Co5Pt2Ni (space group R3m) by AM05 (remark: doubtful: it includes the strain energy of another functional's geometry) => ΔEf 0.09 eV per atom
Y8RuCu2 (space group C2/m) by r²SCAN => density of states within about 0.4 eV of the Fermi energy 0.777 states/eV per atom